| compound | space group | system | lab value | theory | remark | result |
|---|---|---|---|---|---|---|
| Al2AsSb | P3m1 | - | - | GGA-PBE | - | volume 26.7 Å³/atom |
| PtSnS$_2$Te$_2$ | - | 2D sheet | - | rev-vdW-DF2 | - | work function 4.58 eV |
| CaMgGe4O10 | P1 | - | - | r²SCAN | - | density 4.869 g/cm³; mean distance to the nearest neighbour 1.825 Å; lattice constant a 5.286 Å; lattice constant b 5.532 Å; lattice constant c 6.899 Å; mean distance from Ca to its 8 nearest neighbours 2.455 Å |
| WTaSe4 | P-6m2 | - | - | LDA | - | density of states within about 0.4 eV of the Fermi level 0.372 states/eV per atom |
| 4H-SiC | P63mc | neutral C vacancy (site 2 of 2), under -0.75% of biaxial strain in the (0001) plane, 32-atom cell, C-rich | - | GGA-PBE | - | formation energy 3.93 eV |
| rock-salt GeC(001) surface | Fm$\bar{3}$m | slab thickness = 10.9 Å | - | r²SCAN | - | work function 4.59 eV |
| WAsBr | P6$_3$mc | 2D sheet, number of layers: 2 | - | r2SCAN+D3(BJ) | - | mean distance to the nearest neighbour 2.575 Å; height between the outermost atoms 10.41 Å; mean spacing of the layers 6.887 Å |
| ordered In$_{0.6}$Al$_{0.4}$P$_{0.6}$As$_{0.4}$(11$\bar{2}$0) surface | R3m | slab thickness = 8.2 Å | - | r2SCAN+D4 | doubtful: it includes the strain energy of another functional's geometry | surface energy 0.76 J/m2 |
| orthorhombic PtSi(100) surface | - | slab thickness = 11.2 Å | - | GGA-PBEsol | - | mean distance to the nearest neighbour 2.391 Å; distance between the film's outermost nuclei 10.13 Å; shortest distance between two atoms 2.348 Å |
| Al$_{10}$TiNb | P312 | - | - | GGA-PBEsol | - | lattice constant a 4.968 Å; lattice constant c 9.003 Å |
| ordered SnSi$_{1.5}$Ge$_{0.5}$C$_2$(11$\bar{2}$0) surface | P3m1 | slab thickness = 3.4 Å | - | r²SCAN | doubtful: it includes the strain energy of another functional's geometry | surface energy 0.97 J/m2 |
| HfSSe | P2$_1$/m | 2D sheet, number of layers: 3 | - | PBE+rVV10L | - | electron affinity 5.09 eV |
| rock-salt InP(110) surface | Fm$\bar{3}$m | slab thickness = 5.8 Å | InP (F-43m): surface energy 0.86 J/m² ((110) face, fracture surface energy) | PET-OMat-S (machine-learned potential) | - | surface energy 0.60 J/m2 |
| ordered Mg$_{0.5}$Zn$_{0.5}$S$_{0.75}$Se$_{0.25}$(11$\bar{2}$0) surface | P3m1 | slab thickness = 3.9 Å | - | GGA-PBEsol | - | ionization energy 6.26 eV |
| AlB$_2$N$_3$(100) surface | I$\bar{4}$m2 | slab thickness = 5.4 Å | - | GGA-PBEsol | - | mean distance to the nearest neighbour 1.502 Å; distance between the film's outermost nuclei 6.742 Å; shortest distance between two atoms 1.413 Å |
| ordered Mg$_2$Sn$_{0.5}$Si$_{0.5}$O$_4$ | F$\bar{4}$3m | - | - | vdW-DF-cx | - | mean electron effective mass 0.31 m_e |